According to r²SCAN+rVV10, (tert-butylimido)tris(dimethylamido)tantalum adsorbed on amorphous Si3N4 with 4.3×10¹⁴ cm⁻² NH2 and 4.3×10¹⁴ cm⁻² NH (surface cell area 1.16 nm²) (remark: crowded by its periodic images; one patch of a glass that a learned potential made; the slab has a lower form) has a shortest adsorbate–surface Ta–H distance (Ta of the adsorbate, H of the surface) of 3.11 Å and a total Bader charge of the adsorbed molecule of -0.01 e.